Computed values

compound	system	method	remark	ferroelectric switching barrier [meV per 10-atom cell]
a CuInP2S6-type monolayer of CuInP2Se6	at +2% biaxial strain, uniform polarization reversal at fixed lattice	r²SCAN	not checked against measurements	175.51